When a Mg interstitial in indium gallium zinc oxide (#160) (ordered model, charge +2, no free-carrier scattering, 1e20 defects/cm³) is calculated with r2SCAN + T-matrix and Boltzmann transport (remark: this method missed its lab check on dopants that give free carriers; the defect's scattering is probably a little low; the real, disordered material conducts heat much less well), the mean phonon-defect scattering rate from the force-constant change alone (0.5 THz) is 0.034 ns⁻¹, the mean phonon-defect scattering rate from the force-constant change alone (1 THz) is 0.52 ns⁻¹, the mean phonon-defect scattering rate from the force-constant change alone (1.5 THz) is 3.5 ns⁻¹ and the mean phonon-defect scattering rate from the force-constant change alone (2 THz) is 11 ns⁻¹. We ran r2SCAN + T-matrix and Boltzmann transport on substitutional Pb on the Ga site in monoclinic gallia (octahedral Ga site, charge +1, no free-carrier scattering, 1e20 defects/cm³) (remark: this method missed its lab check on dopants that give free carriers; the defect's scattering is probably a little low; the longest shear waves are probably too slow) and found that its mean phonon-defect scattering rate from the force-constant change alone (1 THz) is 0.12 ns⁻¹.